{"compound": "GaAlRh2Ir2Ca4", "space_group": "C2", "method": "r²SCAN-L", "remark": "doubtful: it includes the strain energy of another functional's geometry", "energy relative to the composition-weighted average of Ca2IrRhGa and Ca2IrRhAl in their Imm2 forms [meV per atom]": 0.137}